Crystal  Functional  ΔEf [eV atom⁻¹]
empressite (AgTe)  DFT-PBE  -0.04